| Compound | Case | Theory | Remark | Solute binding energy at the most stable site relative to an interstitial site in bulk Mo, negative if bound [eV] |
|---|---|---|---|---|
| H at the Σ13 (510)[001] symmetric tilt grain boundary in bcc Mo | 1 solute atom per 0.76 nm² | r2SCAN | this method missed its lab check | -1.00 |